Within DFT (PBEsol), a neutral carbon vacancy defect in BaC₂N₂S₂ (C2/c) (28-atom cell, from the pure elements) is found to have an E_f of 1.82 eV. Within DFT (PBEsol), Ga₃ScIn₂N₆ (Cm) is found to have an electron effective mass of 0.16 m0. Within MACE-MPA-0 (machine-learned potential), a neutral tellurium vacancy defect (next to 3 W) in WNbTe₄ (P6̄m2) (24-atom cell, from the pure elements) (remark: doubtful: it includes the strain energy of another functional's geometry) is found to have an E_f of 2.42 eV. Al₈Cu₂RhCo (P422) was studied in DFT (PBEsol), where its computed energy gap equals 0.00 eV.